RbKMgSnTe₄ (space group P4₂22, tetragonal) by r2SCAN -> volume 34.8 Å³/atom